DFT results

NbSiC2 (#115)
functional: PBEsol
minimum optical phonon frequency ω_min at the Γ point (imaginary modes negative): 188.3 cm^-1